Simulation summary

Crystal & Symmetry & Case & Functional & Remark & Result \\
\hline
CaAl2Si2-type BaCd$_{2}$As$_{2}$ & - & bands: r2scan, direction: fastest, kelvin: 300, field: 100, length: 50 & Monte Carlo on r2SCAN's valleys & with couplings borrowed from higher states & mean electron velocity over the first 50 nm of travel (E = 100 kV/cm) 3.53 10⁷ cm/s; longitudinal electron mobility (∥ E, Monte Carlo) 870 cm²/(V s) \\
BaLa$_{2}$O$_{2}$ & I4/mmm, tetragonal & gap: HSE06, wavelength: 365, period: 100, width: 30, height: 150 & PBEsol, with independent particles & - & Re(ñ) of the film at 365 nm 1.35; imaginary refractive index k of the film at 365 nm 0.64 \\